Simulation summary

With transition-state theory on rev-vdW-DF2//r2SCAN+rVV10, we obtain for the reaction O-H* + O-SiH2Cl* → (O)2SiH2* + HCl (later ligand exchange; following O-H* + SiH2Cl2 → O-SiH2Cl* + HCl; the grafted Si is bonded to one O of the surface) on OH-covered a-InGaZnO4 with 6.9 OH nm⁻² (cell cross-section 1.16 nm² parallel to the surface) (remark: r2SCAN+rVV10 missed its lab check on barriers; may be largely strain; one patch of a glass that a learned potential made) a log k (base 10, s⁻¹), 100 °C of 1.7, a log k (base 10, s⁻¹), 200 °C of 3.6, a log k (base 10, s⁻¹), 300 °C of 4.9 and a log k (base 10, s⁻¹), 400 °C of 5.8. Calculations on the elementary step CH3CNC* + O* → CH2CNC* + OH* on Rh(111) with rev-vdW-DF2 (remark: not checked against measurements) yield a reaction energy at infinite separation of the adsorbed species of 0.24 eV. With hybrid DFT (HSE06), we obtain for polar orthorhombic (space group No. 29) HfO2 with Sc on 6.25% of cation sites, compensating V_O on 1.56% and uncompensated V_O on 1.56% of O sites (zero external stress, one Hf30Sc2O62 SQS supercell, one domain, index 1 for the long axis and 3 for the polar axis, pointing along P relative to fluorite) (remark: not checked against measurements) a piezoelectric stress coefficient e33 of -1.22 C m⁻², a piezoelectric stress coefficient e31 of -1.54 C m⁻², a piezoelectric stress coefficient e32 of -1.22 C m⁻², a piezoelectric stress coefficient e15 of -0.25 C m⁻² and a piezoelectric stress coefficient e24 of 0.55 C m⁻². With transition-state theory on HSE06-D3(BJ)//r2SCAN+rVV10, we obtain for the reaction O-H* + MoCl5 → O-MoCl4* + HCl at a full inhibitor layer of iodoethane (bound by EtI + H* → C2H5* + HI; 4.5 per nm²), less one molecule per cell, on amorphous Al2O3 film surface with an areal OH density of 7.2/nm² (surface cell area 1.11 nm², p = 10 Pa) (remark: not checked against measurements; one patch of a glass that a learned potential made; the slab has a lower form; with estimated vibrations) an Arrhenius parameter Ea for the rate constant from the adsorbed state at 400 °C of 0.53 eV, a log10 k_fwd (k_fwd in s⁻¹, adsorbed reactant) at 400 °C of 7.6, a log10 of the reverse rate constant in s⁻¹ at 400 °C of 6.8 and a log10 of the probability of reaction per gas-surface collision at 400 °C of -3.7. Calculations on an In atom (bonded to 5 O at 2.04 to 2.35 Å) in a-InGaO (In:Ga = 3:1) (undefected host, quenched structure no. 3) with LAK on r2SCAN geometries (remark: such values missed their lab check, which had only other elements; a learned potential made the glass; the sign means little, as η is near 1) yield a nuclear quadrupole interaction constant C_Q(¹¹⁵In) of -260 MHz. With TASK on r2SCAN geometries, we obtain for the β polymorph of Ga2O3 (C2/m) with 6.3×10²⁰ aluminum atoms per cm³ in place of 1.67% of its gallium atoms (neutral dopants periodically arranged on Cs sites with 6-fold oxygen coordination, undoped lattice constants from r2SCAN, SOC omitted) (remark: the same calculation in HSE06 missed its lab check; another form is close in energy, and other methods may prefer it) a calculated doping-induced change in the separation of the host-like conduction and valence band edges of 0.010 eV. Calculations on a C atom (in C2H5; bonded to 3 H and C) of reacted GaEt3 (split into C4H10Ga (on Co and Si) and C2H5 (on Si)) on adsorbate-free (111) surface of CoSi2 with Si/Co/Si as its top three atomic layers (adsorbate coverage of 0.91 per nm²) with r2SCAN ΔSCF on r2SCAN+rVV10 geometries (remark: not checked against measurements; other products may be lower) yield a C 1s binding energy plus adsorbate-free surface work function, minus the 1s binding energy of C bonded to 3 H and C in gaseous triethylgallium of -1.15 eV, an initial-state part of the C 1s shift (relative to C bonded to 3 H and C in gaseous GaEt3, after adding the adsorbate-free surface's work function) of 0.83 eV and a final-state (screening) part of the C 1s shift (relative to C bonded to 3 H and C in gaseous GaEt3, after adding the adsorbate-free surface's work function) of -1.98 eV. With hybrid DFT (HSE06), we obtain for near-interface V_O, monoclinic HfO2(001) on amorphous SiO2 (2.5 Å into the monoclinic HfO2 from interface 1, total charge 0, reaction: among the atoms of the O vacancy + H2, a step that breaks Hf-H and forms Hf-H and Hf-H) (remark: one path at one site in one model; the start was held apart, and is no minimum; not checked against measurements) an EIS relative to neutral site + H2(g) of 0.29 eV. With PBEsol (partly with r2SCAN force constants) + T-matrix and Boltzmann transport, we obtain for N incorporated on the P sublattice (NP) in zinc-blende GaP (F-43m) (neutral defects at 1e20 cm⁻³) (remark: the same calculation in r2SCAN missed its lab check) a lattice thermal conductivity reduction at 300 K of 28 % and an increase in thermal resistivity at 300 K of 3.9 m K/kW. Calculations on aqueous [GeCl4(OH)2]²⁻ (octahedral, singlet) with ωB97M-V/SMD//B3LYP-D4 with no outer waters yield a WBI_min(Ge–Cl) of 0.49, a highest germanium–chlorine Wiberg bond order of 0.60 and a bond order between germanium and coordinated OH⁻ from Wiberg analysis of 0.66. Calculations on the gas-phase dissociation SnMe(OH)2⁺ → Sn(OH)2⁺ + CH3 with ωB97M-V//ωB97X-D3(BJ) (remark: not checked against measurements) yield a ΔE of dissociation at 0 K of 3.05 eV. Calculations on an O atom (bonded to 1 In, 1 Ga and 1 Zn at 1.84 to 2.08 Å) in amorphous In-Ga-Zn oxide (In:Ga:Zn = 1:1:2) (defect-free, quenched sample 4) with r2SCAN with semicore states (remark: such values missed their lab check; a learned potential made the glass) yield an electric quadrupole coupling constant C_Q of the O-17 nucleus of 4.00 MHz. With DFT (r2SCAN), we obtain for Si solute atom at the [001] symmetric tilt Σ5 (210) grain boundary in face-centred cubic Cu (solute swapped for a Cu atom 1.7 Å from the plane of the boundary, one per 0.86 nm² of boundary area) (remark: this method missed its lab check) a dopant or impurity segregation energy, bulk Cu substitutional site as zero (negative if trapped) of 0.01 eV. With r2SCAN+rVV10//rev-vdW-DF2, we obtain for the reaction Cu(hfac)2* → Cu(CF3C(O)CC(CF3)O)(hfac)* + H* on Al-terminated θ-CuAl2(001) precovered with 3.8 C2H5 per nm² (1.83 nm² cell, hfac: hexafluoroacetylacetonate) (remark: the same calculation in rev-vdW-DF2 missed its lab check on clean surfaces' barriers; the surface itself rearranges; the barrier may be too high, as the path starts above the reactants' lowest state; the layer rearranges into a higher form than its reference, and a lower one may exist) an ETS − EIS, with the adsorbed reactant as initial state of 2.09 eV. Calculations on gaseous Hf(NEtMe)⁺ (cation of: (ethylmethylamido)hafnium) with ωB97M-V//ωB97X-D3(BJ) yield a spin multiplicity of the ground state of 1. Calculations on the etch step (*O)3SiH + HF(g) + HF(g) → (*O)2SiHF + *OH + HF(g) (HF breaking the Si-O back bond, with a second HF as the proton's relay) on α-cristobalite SiO2(101) with 4.9 Si-H per nm² (computational cell spanning 1.63 nm² in the surface plane) with HSE06-D3(BJ)//r2SCAN+rVV10 with a CCSD(T) cluster correction (remark: not checked against measurements) yield a co-adsorption energy of the two reactant molecules (negative if bound) of -0.58 eV, a ΔE_rxn with reactants and products at infinite separation of 0.14 eV and a final-state energy relative to the separated reactants (products still adsorbed) of -0.17 eV. With transition-state theory on r2SCAN+rVV10, we obtain for 1,2-ethanedithiol adsorbed on bare TiN(100) (1.16 nm² cell) (remark: not checked against measurements; its electronic state is in doubt) an Arrhenius desorption activation energy of the intact molecule at 250 °C of 1.12 eV, a log10(A_des / s⁻¹) for molecular desorption at 250 °C of 17.3, a log10[k_des,mol (s⁻¹)] at 150 °C of 4.0, a log10[k_des,mol (s⁻¹)] at 250 °C of 6.5, a log10[k_des,mol (s⁻¹)] at 350 °C of 8.2 and a log10[k_des,mol (s⁻¹)] at 450 °C of 9.5. Calculations on perovskite-structured SrSnO3 (fully relaxed, space group Pnma) with r2SCAN+rVV10 (remark: not checked against measurements) yield a relative contribution of O orbitals to the VB edge of 0.95, an O character of the CBM of 0.49 and a Sn character of the CBM of 0.46. Calculations on RuHF4* → RuF4* + H* on the Al-terminated RuAl(100) surface with RPBE//rev-vdW-DF2 (remark: this method puts whole depositions too far uphill) yield a reaction energy at infinite separation of the adsorbed species of -0.25 eV. Calculations on CHNH2(ads) → NH2(ads) + CH(ads) on PtSi(011) with Si termination, axes b < a < c with rev-vdW-DF2 yield a breaking C-N bond distance at the TS of 2.24 Å, a rigid-slab imaginary frequency at the first-order saddle point, given as a positive number of 326 1/cm, a net Bader charge of the adsorbate at the transition state of -1.27 e and a zero-point energy contribution to the forward activation barrier of -0.09 eV. With r2SCAN+rVV10, we obtain for the reaction [C4H7O]* + Mo(cht)(CO)3 → [C4H7O]Mo(cht)(CO)2* + CO (Mo(cht)(CO)3 = tricarbonyl(cycloheptatriene)molybdenum) at a full inhibitor layer of butanal (bound by butanal → C4H7O* + ½ H2; 5.9 per nm²), less one molecule per cell, on pristine Mo(110) (cell footprint 1.54 nm²) (remark: not checked against measurements; a spectator ligand has slipped on or left its metal; an unconfirmed saddle) an apparent activation energy relative to the separated reactants of 1.96 eV and an activation barrier from the adsorbed state of 2.63 eV. Calculations on the gas-phase protolysis Nb((CH3)3CN)(N(CH3)2)3 + HCOOH → Nb((CH3)3CN)(N(CH3)2)2(HCOO) + HN(CH3)2 with collision theory for hard spheres 5 Å across (remark: not checked against measurements; no saddle was found, and the real rate may be far lower) yield a log10 k∞ at 100 °C (upper limit, k∞ in cm³ molecule⁻¹ s⁻¹) of -9.5, a log10 k∞ at 200 °C (upper limit, k∞ in cm³ molecule⁻¹ s⁻¹) of -9.4, a log10 k∞ at 300 °C (upper limit, k∞ in cm³ molecule⁻¹ s⁻¹) of -9.4 and a log10 k∞ at 400 °C (upper limit, k∞ in cm³ molecule⁻¹ s⁻¹) of -9.3. Calculations on vanadium on W's site beside C on S's site in free-standing monolayer 2H-WS2 with rev-vdW-DF2 (remark: a lower bound, as the guest's own compounds aren't counted; not checked against measurements) yield a formation energy when neutral (W-rich, with V from bcc V and C from graphite) of 2.40 eV and a formation energy when neutral (S-rich, with V from bcc V and C from graphite) of 1.15 eV. With DD-r2SCAN, we obtain for a C–H defect pair (C_{Si}–H_{i}) in beta-Si3N4 (net magnetization 1 μB (q = -2), 0 μB (q = -3), metastable geometry for q = -2) (remark: one charge is never the lowest (negative U); such values missed their lab check) an E_rel (q = -2, from the q = -3 geometry) of 2.34 eV, a dimensionless Huang–Rhys coupling constant S for the defect relaxing in charge state -2 from its charge -3 geometry of 55, an effective phonon frequency ħΩ for charge state -2 in the -2/-3 configuration coordinate diagram of 40 meV, an E_rel (q = -3, from the q = -2 geometry) of 2.62 eV, a dimensionless Huang–Rhys coupling constant S for the defect relaxing in charge state -3 from its charge -2 geometry of 40 and an effective phonon frequency ħΩ for charge state -3 in the -2/-3 configuration coordinate diagram of 63 meV.